DFT (LDA) run on BaSrSeSO8 (P3m1) (remark: doubtful: it includes the strain energy of another functional's geometry) finished: ΔH_mix relative to BaSrS2O8 (P-3m1) and BaSrSe2O8 (P-3m1) = 5.254 meV/atom